Simulation summary

Calculations on a rocksalt-structured SrO/BaO superlattice with (001) interfaces (repeating sequence of 2 then 1 cation planes, unstressed cell) with DFT-PBEsol (remark: not checked against measurements) yield an energy relative to 0.667 rock-salt SrO + 0.333 rock-salt BaO of 63.2 meV per formula unit.